Simulation summary

compound & case & theory & remark & result \\
\hline
aniline adsorbed on α-cristobalite SiO2(101) with 4.9 single silanols per nm² & coverage 0.61 per nm², intact & RPA+rSE@PBEsol//r²SCAN+rVV10 & the same calculation in CCSD(T)-corrected RPA+rSE missed its lab check & binding energy to the surface (negative if bound) -0.80 eV \\
SiH$_2$I$_2$ on Si(111) terminated by one H atom per surface Si atom & coverage 0.87 per nm², intact & HSE06-D3//r²SCAN+rVV10 & not checked against measurements & binding energy to the surface (negative if bound) -0.54 eV \\
Si$_{0.5}$Ge$_{0.5}$(100)-(2×1) with H-capped dimers (one H per dimer atom) and adsorbed ZrCl$_4$ & coverage 0.82 per nm², intact & HSE06-D3//r²SCAN+rVV10 & not checked against measurements; one random arrangement of the alloy & binding energy to the surface (negative if bound) -0.77 eV \\
atomic Cl adsorbed on Al-terminated RuAl(100) & - & optB88-vdW//rev-vdW-DF2 & the same calculation in rev-vdW-DF2 missed its lab check & ΔE$_{ads}$ (negative for stable adsorption) -4.24 eV; E$_{form}$ using HCl gas and H$_2$ gas as references -2.04 eV \\
MeCN adsorbed on hydroxylated α-Al2O3(0001), with 15.3 bridging OH per nm² & coverage 0.73 per nm², intact & HSE06-D3//r²SCAN+rVV10 & not checked against measurements & binding energy to the surface (negative if bound) -0.54 eV \\
O3 adsorbed on fluorinated bixbyite Y2O3(111), with 3.1 bridging F per nm² & coverage 0.52 per nm², intact & r²SCAN+rVV10 & not checked against measurements; the gap nearly closes, so it's sensitive to the cell and method & binding energy to the surface (negative if bound) -1.12 eV \\
CH$_3$CH(CH$_3$)CHC(CH$_3$)CH$_3$ on Ru(0001) & - & RPBE//rev-vdW-DF2 & the same calculation in rev-vdW-DF2 missed its lab check & ΔE$_{ads}$ (negative for stable adsorption) 0.61 eV; E$_{form}$ using CH$_4$ gas and H$_2$ gas as references 6.59 eV \\
SiCl$_2$(ads) on NiSi(111) with Ni/Si termination & - & r²SCAN+rVV10//rev-vdW-DF2 & the same calculation in rev-vdW-DF2 missed its lab check & ΔE$_{ads}$ (negative for stable adsorption) -2.80 eV; formation energy relative to HCl(g), SiH$_4$(g) and H$_2$(g) -2.71 eV \\
Cu(hfac)2 adsorbed on Al-terminated θ-CuAl2(001) precovered with 2.7 CH3 per nm² & 1.83 nm² cell, hfac: hexafluoroacetylacetonate & rev-vdW-DF2 & this method missed its lab check on clean surfaces; the surface itself rearranges; it may split as it lands & ΔE$_{ads}$ (negative for stable adsorption) -6.08 eV; ΔΔE_ads vs. clean surface (positive = weaker binding) 0.08 eV \\
acetylacetone (enol) adsorbed on bare monoclinic ZrO2(-111) & coverage 0.75 per nm², intact & RPBE-D3//r²SCAN+rVV10 & at best metastable, as a reacted form is lower in r2SCAN+rVV10 & binding energy to the surface (negative if bound) -1.04 eV \\
Co(CO)3(NO) adsorbed on bare Mo(110) & coverage 0.89 per nm², intact & r²SCAN+rVV10 & this method missed its lab check & binding energy to the surface (negative if bound) -5.94 eV \\
tBuOH adsorbed on bare anatase TiO2(101) & coverage 0.86 per nm², intact & rev-vdW-DF2//r²SCAN+rVV10 & - & binding energy to the surface (negative if bound) -1.10 eV \\